Q: What does PET-OMat-S (machine-learned potential) give for Ag₂CdGeS₄ in I4̄2m (+2% uniaxial strain along [100], other dimensions held)?
A: The lowest optical-branch frequency at the BZ center (negative for an imaginary mode) is 38.81 cm^-1.

Q: What does hybrid DFT (HSE06) give for AuCu I (-2.4% uniaxial strain along [001], other dimensions held)?
A: The lowest optical-branch frequency at the BZ center (negative for an imaginary mode) is 141.9 cm^-1.

Task: estimate the DFT (r2SCAN) result for Sn6S2SeTe3 in C2/m.
Answer: lowest optical-branch frequency at the BZ center (negative for an imaginary mode) -70.81 cm^-1

Q: What does DFT-PBEsol give for SnSi₄Ge₂C in Pm?
A: The lowest optical-branch frequency at the BZ center (negative for an imaginary mode) is 50.20 cm^-1.

Task: estimate the hybrid DFT (HSE06) result for Nb₅Ag in Cmmm (+1.5% uniaxial strain along [100]).
Answer: lowest optical-branch frequency at the BZ center (negative for an imaginary mode) 92.13 cm^-1

Task: estimate the hybrid DFT (HSE06) result for As₄O₇ in P1̄.
Answer: lowest optical-branch frequency at the BZ center (negative for an imaginary mode) 39.73 cm^-1

Task: estimate the DFT (r2SCAN) result for YAlF₆ in Fm3̄m (+3% biaxial strain in the (001) plane, other dimensions held).
Answer: lowest optical-branch frequency at the BZ center (negative for an imaginary mode) 70.33 cm^-1, mean high-frequency relative permittivity 1.871, zero-frequency electronic refractive index (directional average) 1.368 and birefringence n∥ − n⊥ relative to the optic axis -0.003

Q: What does DFT-PBEsol give for MgSc3Ag2 in P4/mmm?
A: The lowest optical-branch frequency at the BZ center (negative for an imaginary mode) is 75.00 cm^-1.

Q: What does PET-OMAD-S (machine-learned potential) give for Pb₂CdSnTe₄ in P4mm (-1.6% biaxial strain in the (110) plane)?
A: The lowest optical-branch frequency at the BZ center (negative for an imaginary mode) is -25.36 cm^-1.

Task: estimate the PET-OMat-S (machine-learned potential) result for SrCa₂As₂ in P3̄m1.
Answer: lowest optical-branch frequency at the BZ center (negative for an imaginary mode) 91.62 cm^-1

Q: What does DFT-PBEsol give for Y₂C electride in R3̄m (-0.8% biaxial strain in the (0001) plane)?
A: The lowest optical-branch frequency at the BZ center (negative for an imaginary mode) is 136.8 cm^-1.

Task: estimate the DFT-PBEsol result for Mg₂Cd₂SSe₃ in P3m1.
Answer: lowest optical-branch frequency at the BZ center (negative for an imaginary mode) 30.83 cm^-1

Q: What does hybrid DFT (HSE06) give for NbZr₂C in Cmcm (+2% biaxial strain in the (010) plane)?
A: The lowest optical-branch frequency at the BZ center (negative for an imaginary mode) is -89.58 cm^-1.

Task: estimate the hybrid DFT (HSE06) result for Y₆AlGaN₂ in Fm3̄m (+4.5% shear strain between [110] and [001]).
Answer: lowest optical-branch frequency at the BZ center (negative for an imaginary mode) 47.68 cm^-1

Q: What does optB88-vdW give for LaPtZn in P6̄m2?
A: The lowest optical-branch frequency at the BZ center (negative for an imaginary mode) is 74.19 cm^-1.

Q: What does PET-OMAD-S (machine-learned potential) give for Hg₅SeTe₄ in I4̄?
A: The lowest optical-branch frequency at the BZ center (negative for an imaginary mode) is 17.51 cm^-1.